MgAuSb, slab model of the (110) surface, ~11 Å thick, indexed on the ordered crystal's axes, outermost Mg replaced by Cd / r²SCAN (remark: doubtful) / E_vac − E_F 4.5 eV
CaMgGa₂(110) (Fm-3m), 7.3 Å thick film / LDA / E_vac − E_F 3.5 eV
RhNi2Te6 (P-31m), (11-20) surface, 13.4 Å film / optPBE-vdW / E_vac − E_F 5.0 eV
Hf₂Zr₂VSe₁₀ (C2/m), nanosheet, 2-layer / r2SCAN+D3(BJ) / E_vac − E_F 5.9 eV
Hf₅Fe₄Zn(110) (P4/mmm), 4.4 Å thick film / GGA-PBEsol / E_vac − E_F 4.1 eV
MgPdAuZn (F-43m), (110) surface, 13.3 Å film / HSEsol / E_vac − E_F 4.4 eV
ZnAl (P4/mmm), (110) surface, 6.0 Å film / HSE / E_vac − E_F 4.5 eV
YPtP(11-20) (P-6m2), 10.2 Å thick film / r²SCAN / E_vac − E_F 4.1 eV